Computed values

Within r2SCAN, a free-standing 2D crystal of ZrPtS<sub>2</sub>Se<sub>2</sub> is found to have a lattice constant a of 3.676 Å, a lattice constant b of 6.105 Å, a mean distance to the nearest neighbour of 2.470 Å, a height between the outermost atoms of 3.186 Å, a shortest distance from Zr to its first shell of neighbours of 2.459 Å and a longest distance from Zr to its first shell of neighbours of 2.828 Å.
Within PBE, CdZn<sub>3</sub>S<sub>4</sub> (P3m1, No. 156) is found to have a bulk modulus of 64 GPa.
Within GLLB-SC, CdMg<sub>3</sub>S<sub>4</sub> (P3m1, No. 156) is found to have a calculated band gap of 4.10 eV.
Within AM05, KTiSe<sub>2</sub> (R3m, No. 160) is found to have a density of states within about 0.2 eV of the Fermi level of 0.581 states/eV per atom, a mean Fermi velocity of 2.372 10⁵ m/s, a spin polarisation near the Fermi level of 26.05 % and a largest spin moment on one atom of 0.534 μB.
Within HSE06@PBE, CdHgPCl (Pmm2, No. 25) (-2.4% biaxial strain in the (010) plane) is found to have a calculated smallest direct gap of 1.819 eV.
Within LDA, Zn<sub>2</sub>GaAl<sub>3</sub>O<sub>8</sub> (Cm, No. 8) (-1% uniaxial strain along [001]) is found to have a calculated band gap of 2.15 eV.
Within r2SCAN+rVV10, Cu<sub>3</sub>In (P-3m1, No. 164) (at 6 GPa) (remark: doubtful) is found to have a density of states within about 0.2 eV of the Fermi level of 0.275 states/eV per atom.
As measured, unstrained GaN (wurtzite, P63mc) has a band gap of 3.4 eV (at Γ). Within PBEsol+D3(BJ), alpha-GaN (+0.5% biaxial strain in the (0001) plane) is found to have a calculated band gap of 1.94 eV.